Computed values

Compound  Space group  Functional  Result
V3Al  P4/mmm  RPA@r2SCAN  E_form -0.2 eV/atom
HgZn4S5  I-4  HSE06  conduction-band effective mass 0.18 m_e